First-principles data

| Crystal | Symmetry | Theory | Mass that the first step gives off as Se [%] |
|---|---|---|---|
| Li2Mo3Se4 | R-3 | r²SCAN | 38.4 |
| AgPSe3 | C2/m | r2SCAN+rVV10 | 15.8 |